Computed values

compound & symmetry & case & method & remark & result \\
\hline
rhombohedral Ta$_2$Nb$_2$VC$_5$ & R3m, No. 160 & +1.5% biaxial strain parallel to (0001), zero out-of-plane strain & vdW-DF-C09 & - & density of electronic states g(E) within roughly 0.2 eV on either side of the Fermi level 0.392 states/eV per atom \\
Zr4CN & Cmmm & - & LAK & - & density of electronic states g(E) within roughly 0.2 eV on either side of the Fermi level 0.517 states/eV per atom \\
trigonal Mo$_3$NbAl$_2$N$_2$ & P3m1, No. 156 & - & r2SCAN meta-GGA & - & density of electronic states g(E) within roughly 0.2 eV on either side of the Fermi level 0.739 states/eV per atom \\
MnNi3Te2Se2 & Cmm2 & - & vdW-DF-cx & - & density of electronic states g(E) within roughly 0.2 eV on either side of the Fermi level 0.575 states/eV per atom \\
orthorhombic Zr$_2$Ti$_2$Ag & Cmmm, No. 65 & - & optB88-vdW & - & density of electronic states g(E) within roughly 0.2 eV on either side of the Fermi level 1.147 states/eV per atom \\
tetragonal TiRh & P4/mmm, No. 123 & (001) in-plane biaxial strain of -1% & r2SCAN meta-GGA & - & density of electronic states g(E) within roughly 0.2 eV on either side of the Fermi level 1.123 states/eV per atom; mean Fermi speed 3.807 10⁵ m/s; E$_{strain}$ 1.964 meV per atom; ⟨σ$_∥$⟩ (tension positive) -2.347 GPa \\
PtV2Te6 & C2/m & - & r²SCAN+D3(BJ) & - & density of electronic states g(E) within roughly 0.2 eV on either side of the Fermi level 0.637 states/eV per atom \\
cubic MgZr$_3$C & Pm-3m, No. 221 & - & SCAN & - & density of electronic states g(E) within roughly 0.2 eV on either side of the Fermi level 0.492 states/eV per atom \\
EuNi4Sb2 & R-3m & - & HSE12s & - & density of electronic states g(E) within roughly 0.2 eV on either side of the Fermi level 0.320 states/eV per atom; spin polarization around the Fermi energy -13.76 %; largest single-site spin moment (m$_{max}$) 7.015 Bohr magnetons \\
tetragonal LuPt$_2$Al$_2$ & P4/nmm, No. 129 & - & LAK & - & density of electronic states g(E) within roughly 0.2 eV on either side of the Fermi level 0.417 states/eV per atom \\
Rh2CoAl3 & P4/mmm & - & PBEsol+SOC & - & density of electronic states g(E) within roughly 0.2 eV on either side of the Fermi level 0.305 states/eV per atom; largest single-site spin moment (m$_{max}$) 0.276 Bohr magnetons; magnitude of the largest atomic orbital magnetic moment 0.015 Bohr magnetons \\
tetragonal YMn2Sn2 & I4/mmm & - & r²SCAN+SOC & not the ground state & density of electronic states g(E) within roughly 0.2 eV on either side of the Fermi level 0.383 states/eV per atom; largest single-site spin moment (m$_{max}$) 3.958 Bohr magnetons; magnitude of the largest atomic orbital magnetic moment 0.011 Bohr magnetons \\